crystal; theory; remark; φBn [eV]; φBp [eV]
Ge (111) with an YSb overlayer; r2SCAN with HSE06 band edges; this method failed its lab check; 0.62; 0.04